Within HSE06 on r2SCAN geometries, GaSb (F-43m) with Be on 6.25% of the Ga sites (1.1×10²¹ cm⁻³) (periodic array of neutral dopants, at the undoped r2SCAN+rVV10 lattice, no spin-orbit coupling) (remark: not checked against measurements) is found to have a hole Fermi energy measured down from the top of the valence band of 0.384 eV and an E_CBM − EF of 1.269 eV.
Zn-doped InSb (F-43m, 4.5×10²⁰ cm⁻³, 3.12% of In sites substituted) (periodic array of neutral dopants, at the undoped r2SCAN+rVV10 lattice, no spin-orbit coupling) was studied in TASK on r2SCAN geometries (remark: not checked against measurements), where its EV − EF (undoped host with the same number of holes in jellium) equals 0.210 eV.
Ca-doped InAs (F-43m, 5.6×10²⁰ cm⁻³, 3.12% of In sites substituted) (periodic array of neutral dopants, at the undoped r2SCAN+rVV10 lattice, no spin-orbit coupling) was studied in r2SCAN meta-GGA (remark: not checked against measurements), where its EV − EF (undoped host with the same number of holes in jellium) equals 0.181 eV.
Tl-doped Si₃Ge (P-4m2, 1.5×10²¹ cm⁻³, 4.17% of Si sites substituted) (ordered alloy, periodic array of neutral dopants, site beside 2 Si and 2 Ge, at the undoped r2SCAN lattice, site symmetry mm2, no spin-orbit coupling) was studied in r2SCAN meta-GGA (remark: not checked against measurements; another form is close in energy, and other methods may prefer it), where its EV − EF (undoped host with the same number of holes in jellium) equals 0.428 eV.
Tl-doped Si₃Ge (P-4m2, 1.5×10²¹ cm⁻³, 12.5% of Ge sites substituted) (ordered alloy, periodic array of neutral dopants, at the undoped r2SCAN lattice, no spin-orbit coupling) was studied in LAK on r2SCAN geometries (remark: not checked against measurements), where its Fermi level depth below the valence band maximum (undoped host, rigid-band approximation, same hole concentration) equals 0.422 eV and its density of states at EF with the host bands unperturbed and EF shifted to give the same hole concentration equals 6e+21 per eV per cm³.
bulk AlAs (F-43m) in which Mg substitutes for 6.25% of the Al (N_Mg = 1.4×10²¹ cm⁻³) (periodic array of neutral dopants, at the undoped r2SCAN lattice, no spin-orbit coupling) was studied in HSE06 on r2SCAN geometries (remark: not checked against measurements), where its EV − EF (undoped host with the same number of holes in jellium) equals 0.241 eV.
Within TASK on r2SCAN geometries, C-doped BP (F-43m, 6.7×10²⁰ cm⁻³, 1.56% of P sites substituted) (periodic array of neutral dopants, at the undoped r2SCAN lattice, no spin-orbit coupling) (remark: not checked against measurements) is found to have a Fermi level depth below the valence band maximum (undoped host, rigid-band approximation, same hole concentration) of 0.260 eV and a density of states at EF with the host bands unperturbed and EF shifted to give the same hole concentration of 4e+21 per eV per cm³.
BAs (F-43m) with Ge on 1.56% of the As sites (5.7×10²⁰ cm⁻³) (periodic array of neutral dopants, at the undoped r2SCAN lattice, no spin-orbit coupling) was studied in TASK on r2SCAN geometries (remark: not checked against measurements), where its Fermi level depth below the valence band maximum (undoped host, rigid-band approximation, same hole concentration) equals 0.285 eV and its density of states at EF with the host bands unperturbed and EF shifted to give the same hole concentration equals 3.1e+21 per eV per cm³.
Zn-doped GaAlAs₂ (P-4m2, 1.4×10²¹ cm⁻³, 12.5% of Al sites substituted) (ordered alloy, periodic array of neutral dopants, at the undoped r2SCAN lattice, no spin-orbit coupling) was studied in LAK on r2SCAN geometries (remark: not checked against measurements), where its hole Fermi energy measured down from the top of the valence band equals 0.257 eV and its E_CBM − EF equals 1.965 eV.
Cu-doped ZnTe (F-43m, 5.6×10²⁰ cm⁻³, 3.12% of Zn sites substituted) (periodic array of neutral dopants, at the undoped r2SCAN+rVV10 lattice, no spin-orbit coupling) was studied in r2SCAN meta-GGA (remark: not checked against measurements), where its Fermi level depth below the valence band maximum (undoped host, rigid-band approximation, same hole concentration) equals 0.160 eV and its density of states at EF with the host bands unperturbed and EF shifted to give the same hole concentration equals 5.3e+21 per eV per cm³.
Within r2SCAN meta-GGA, CdTe (F-43m) with N on 6.25% of the Te sites (9.0×10²⁰ cm⁻³) (periodic array of neutral dopants, at the undoped r2SCAN+rVV10 lattice, no spin-orbit coupling) (remark: not checked against measurements) is found to have a Fermi level depth below the valence band maximum (undoped host, rigid-band approximation, same hole concentration) of 0.198 eV and a density of states at EF with the host bands unperturbed and EF shifted to give the same hole concentration of 7.1e+21 per eV per cm³.
Within TASK on r2SCAN geometries, Si3Ge (P-4m2) with Be on 6.25% of the Ge sites (7.5×10²⁰ cm⁻³) (ordered alloy, periodic array of neutral dopants, at the undoped r2SCAN lattice, no spin-orbit coupling) (remark: not checked against measurements) is found to have a hole Fermi energy measured down from the top of the valence band of 0.455 eV and an E_CBM − EF of 1.132 eV.
Within TASK on r2SCAN geometries, Hg-doped InP (F-43m, 3.1×10²⁰ cm⁻³, 1.56% of In sites substituted) (periodic array of neutral dopants, at the undoped r2SCAN+rVV10 lattice, no spin-orbit coupling) (remark: not checked against measurements) is found to have a hole Fermi energy measured down from the top of the valence band of 0.109 eV and an E_CBM − EF of 1.852 eV.
GaAlAs2 (P-4m2) with Mg on 6.25% of the Al sites (6.8×10²⁰ cm⁻³) (ordered alloy, periodic array of neutral dopants, at the undoped r2SCAN lattice, no spin-orbit coupling) was studied in HSE06 on r2SCAN geometries (remark: not checked against measurements), where its EV − EF (undoped host with the same number of holes in jellium) equals 0.200 eV.
AlAs (F-43m) with C on 1.56% of the As sites (3.4×10²⁰ cm⁻³) (periodic array of neutral dopants, at the undoped r2SCAN lattice, no spin-orbit coupling) was studied in r2SCAN meta-GGA (remark: not checked against measurements), where its hole Fermi energy measured down from the top of the valence band equals 0.085 eV and its E_CBM − EF equals 1.877 eV.
Within r2SCAN meta-GGA, ZnSe (F-43m) with As on 3.12% of the Se sites (6.9×10²⁰ cm⁻³) (periodic array of neutral dopants, at the undoped r2SCAN lattice, no spin-orbit coupling) (remark: not checked against measurements) is found to have a hole Fermi energy measured down from the top of the valence band of 0.107 eV and an E_CBM − EF of 1.844 eV.
Ge (Fd-3m) doped with 0.781 at.% substitutional V (3.4×10²⁰ cm⁻³) (periodic array of neutral dopants, at the undoped r2SCAN lattice, no spin-orbit coupling, conduction band edge taken at L) was studied in r2SCAN meta-GGA (remark: not checked against measurements), where its EV − EF (undoped host with the same number of holes in jellium) equals 0.214 eV.
Within LAK on r2SCAN geometries, Mg-doped InSb (F-43m, 2.3×10²⁰ cm⁻³, 1.56% of In sites substituted) (periodic array of neutral dopants, at the undoped r2SCAN+rVV10 lattice, no spin-orbit coupling) (remark: not checked against measurements) is found to have a hole Fermi energy measured down from the top of the valence band of 0.123 eV and an E_CBM − EF of 0.493 eV.
2H-MoS2 (P63/mmc) with V on 3.12% of the Mo sites (5.8×10²⁰ cm⁻³) (bulk layered crystal, periodic array of neutral dopants, at the undoped r2SCAN+rVV10 lattice, no spin-orbit coupling) was studied in r2SCAN on r2SCAN+rVV10 geometries (remark: not checked against measurements), where its EV − EF (undoped host with the same number of holes in jellium) equals 0.320 eV.
C-doped GaAlAs₂ (P-4m2, 1.4×10²¹ cm⁻³, 6.25% of As sites substituted) (ordered alloy, periodic array of neutral dopants, at the undoped r2SCAN lattice, no spin-orbit coupling) was studied in TASK on r2SCAN geometries (remark: not checked against measurements), where its Fermi level depth below the valence band maximum (undoped host, rigid-band approximation, same hole concentration) equals 0.296 eV and its density of states at EF with the host bands unperturbed and EF shifted to give the same hole concentration equals 7.4e+21 per eV per cm³.
Within r2SCAN meta-GGA, cubic BN (F-43m) doped with Be on 6.25% of the B sites (5.3×10²¹ cm⁻³) (periodic array of neutral dopants, at the undoped r2SCAN lattice, no spin-orbit coupling) (remark: not checked against measurements; the Fermi level is uncertain) is found to have a hole Fermi energy measured down from the top of the valence band of 0.438 eV and an E_CBM − EF of 5.438 eV.
Be-doped GaSb (F-43m, 2.7×10²⁰ cm⁻³, 1.56% of Ga sites substituted) (periodic array of neutral dopants, at the undoped r2SCAN+rVV10 lattice, no spin-orbit coupling) was studied in r2SCAN meta-GGA (remark: not checked against measurements), where its EV − EF (undoped host with the same number of holes in jellium) equals 0.163 eV.
bulk GaP (F-43m) in which C substitutes for 6.25% of the P (N_C = 1.5×10²¹ cm⁻³) (periodic array of neutral dopants, at the undoped r2SCAN lattice, no spin-orbit coupling) was studied in HSE06 on r2SCAN geometries (remark: not checked against measurements), where its EV − EF (undoped host with the same number of holes in jellium) equals 0.346 eV.
Within LAK on r2SCAN geometries, Li-doped ZnSe (F-43m, 6.9×10²⁰ cm⁻³, 3.12% of Zn sites substituted) (periodic array of neutral dopants, at the undoped r2SCAN lattice, no spin-orbit coupling) (remark: not checked against measurements) is found to have a hole Fermi energy measured down from the top of the valence band of 0.135 eV and an E_CBM − EF of 2.509 eV.
Be-doped SiGe (F-43m, 7.3×10²⁰ cm⁻³, 3.12% of Si sites substituted) (ordered alloy, periodic array of neutral dopants, at the undoped r2SCAN lattice, no spin-orbit coupling) was studied in HSE06 on r2SCAN geometries (remark: not checked against measurements), where its EV − EF (undoped host with the same number of holes in jellium) equals 0.454 eV.
crystalline InAlP₂ (P-4m2) with 3.4×10²⁰ cm⁻³ of Zn impurities at 3.12% In-site occupancy (ordered alloy, periodic array of neutral dopants, at the undoped r2SCAN lattice, no spin-orbit coupling) was studied in TASK on r2SCAN geometries (remark: not checked against measurements), where its hole Fermi energy measured down from the top of the valence band equals 0.145 eV and its E_CBM − EF equals 2.701 eV.
Within TASK on r2SCAN geometries, V-doped SiGe (F-43m, 3.7×10²⁰ cm⁻³, 1.56% of Si sites substituted) (ordered alloy, periodic array of neutral dopants, at the undoped r2SCAN lattice, no spin-orbit coupling) (remark: not checked against measurements) is found to have a hole Fermi energy measured down from the top of the valence band of 0.158 eV and an E_CBM − EF of 1.303 eV.
Within TASK on r2SCAN geometries, Be-doped AlAs (F-43m, 3.4×10²⁰ cm⁻³, 1.56% of Al sites substituted) (periodic array of neutral dopants, at the undoped r2SCAN lattice, no spin-orbit coupling) (remark: not checked against measurements) is found to have an EV − EF (undoped host with the same number of holes in jellium) of 0.091 eV.
Within TASK on r2SCAN+rVV10 geometries, Se-site-doped 2H-WSe₂ (P63/mmc) with an atomic ratio Sb/(Se + Sb) of 2.08% (6.7×10²⁰ cm⁻³) (bulk layered crystal, periodic array of neutral dopants, at the undoped r2SCAN+rVV10 lattice, no spin-orbit coupling) (remark: not checked against measurements) is found to have a Fermi level depth below the valence band maximum (undoped host, rigid-band approximation, same hole concentration) of 0.300 eV and a density of states at EF with the host bands unperturbed and EF shifted to give the same hole concentration of 5.4e+21 per eV per cm³.
Cd-doped AlAs (F-43m, 6.8×10²⁰ cm⁻³, 3.12% of Al sites substituted) (periodic array of neutral dopants, at the undoped r2SCAN lattice, no spin-orbit coupling) was studied in TASK on r2SCAN geometries (remark: not checked against measurements), where its EV − EF (undoped host with the same number of holes in jellium) equals 0.145 eV.
Mg-doped GaP (F-43m, 3.9×10²⁰ cm⁻³, 1.56% of Ga sites substituted) (periodic array of neutral dopants, at the undoped r2SCAN lattice, no spin-orbit coupling) was studied in r2SCAN meta-GGA (remark: not checked against measurements), where its Fermi level depth below the valence band maximum (undoped host, rigid-band approximation, same hole concentration) equals 0.137 eV and its density of states at EF with the host bands unperturbed and EF shifted to give the same hole concentration equals 4.3e+21 per eV per cm³.
Cd-doped InSb (F-43m, 4.5×10²⁰ cm⁻³, 3.12% of In sites substituted) (periodic array of neutral dopants, at the undoped r2SCAN+rVV10 lattice, no spin-orbit coupling) was studied in r2SCAN meta-GGA (remark: not checked against measurements), where its Fermi level depth below the valence band maximum (undoped host, rigid-band approximation, same hole concentration) equals 0.200 eV and its density of states at EF with the host bands unperturbed and EF shifted to give the same hole concentration equals 3.6e+21 per eV per cm³.